DFT results

Cd₄ZnS₅ (I-4m2) / DFT (PBEsol) / volume: 23.5 Å³/atom
Sr₂Rh (Fm-3m) / HSE06 hybrid DFT / density of states within about 0.2 eV of the Fermi level: 0.793 states/eV per atom / mean Fermi velocity: 4.227 10⁵ m/s
W₂SiP (P4mm) / HSEsol / elastic constant C13: 148.3 GPa / elastic constant C33: 529.4 GPa / elastic constant C44: 203.8 GPa / Poisson's ratio (Hill average): 0.206 / longitudinal speed of sound in a polycrystal: 6.437 km/s / transverse speed of sound in a polycrystal: 3.919 km/s
Ti2Sn2Te3SSe4 (P1), +3.6% shear strain between [010] and [001] / r2SCAN meta-GGA / lowest optical phonon at the zone centre (negative if imaginary): 30.59 cm⁻¹
D022 TaPd₃, +1.5% isotropic strain within the (001) plane / HSE06 hybrid DFT / density of states within about 0.2 eV of the Fermi level: 0.282 states/eV per atom / mean Fermi velocity: 6.724 10⁵ m/s / energy relative to the unstrained cell: 6.851 meV/atom / mean in-plane stress, positive in tension: 4.718 GPa
InGa₃Al₂P₆ (Cm) / HISS+SOC / mean electron mass: 0.35 m_e
MgCd₃S₄ (P3m1), +3% [0001] uniaxial strain / DFT (PBEsol) / static permittivity: 8.9
cadmium monosulfide (P6₃mc) / DFT (PBEsol) / lowest optical phonon at the zone centre (negative if imaginary): 10.76 cm⁻¹
TiMo₃Si₂C₆ (P3m1), -0.75% [0001] uniaxial strain / HISS+SOC / volume: 11.7 Å³/atom
La₃AlS (Pm-3m) / DFT (PBEsol) / volume: 31.7 Å³/atom
PSN (P4/mmm) / HSE06 hybrid DFT (remark: doubtful) / hole mass (harmonic mean over directions): 0.473 m_e
L11 CuNi (R-3m) / r2SCAN+rVV10 (remark: doubtful) / net moment: 0.20 μB/atom
YAsV₂O₈ (I-4m2) / r2SCAN meta-GGA / energy of formation: -2.48 eV/atom
Mg₂Cd₃HgTe₆ (P3m1) / HISS+SOC / calculated smallest direct gap: 1.242 eV
WMoPt₂ (P4/mmm) / PET-OMAD-S (machine-learned potential) / volume: 15.0 Å³/atom
Rb₂AcLaSe₄ (P2/m) / SevenNet-l3i5 (machine-learned potential) (remark: without LO-TO splitting) / top optical phonon: 136 cm-1
MnRuBi₄ (P2/m) / DFT (PBEsol) (remark: not the ground state) / lowest optical phonon at the zone centre (negative if imaginary): 49.06 cm⁻¹
LiBiSSe (R3m) / PBEsol on HSE06 bands+SOC / electron mobility at 300 K (mean over directions): 106.7 cm²/(V s) / electron mobility at 300 K (in the basal plane): 137.2 cm²/(V s) / electron mobility at 300 K (along c): 45.54 cm²/(V s) / hole mobility at 300 K (mean over directions): 26.66 cm²/(V s) / hole mobility at 300 K (in the basal plane): 23.20 cm²/(V s) / hole mobility at 300 K (along c): 33.57 cm²/(V s)
Ba₂CdH₆ (Fm-3m) / PET-OMAD-S+D3(BJ) (machine-learned potential) / lowest optical phonon at the zone centre (negative if imaginary): 104.4 cm⁻¹
CaCd2Zn2Se5 (R3m) / HSE06 hybrid DFT / lowest optical phonon at the zone centre (negative if imaginary): 16.08 cm⁻¹
AgGa₄AlTe₈ (P-42m) / r2SCAN+SOC (remark: doubtful) / hole mass (harmonic mean over directions): 0.224 m_e
La2Al2S (R-3m), on the lattice of La2Al2Se / DFT (PBEsol) / resistivity times mean free path, ρλ (along c): 30.13 10⁻¹⁶ Ω m²
tungsten diphosphide (Cmc2₁), +1% isotropic strain within the (001) plane / HISS / density of states within about 0.2 eV of the Fermi level: 0.141 states/eV per atom / energy relative to the unstrained cell: 4.215 meV/atom / mean in-plane stress, positive in tension: 4.615 GPa
TaPd (P4/nmm) / PBEsol+SOC / energy of formation: -0.38 eV/atom